TASK on r2SCAN geometries gives MgZnO$_{2}$ (Pmc21) with Sn replacing 6.25% of the Zn atoms, i.e. 1.3×10²¹ Sn atoms per cm³ (chemically ordered alloy, periodic neutral impurities, r2SCAN lattice of the undoped host, spin-orbit coupling neglected) (remark: not checked against measurements) a theoretical mean energy of the Sn s level in the gap (above the valence band edge) of 1.77 eV, a theoretical bottom of the Sn s level in the gap (above the valence band edge) of 1.65 eV, a theoretical top of the Sn s level in the gap (above the valence band edge) of 1.81 eV, a filling of the Sn s level in the gap of 100 % and a share on Sn of the Sn s level in the gap of 27 %.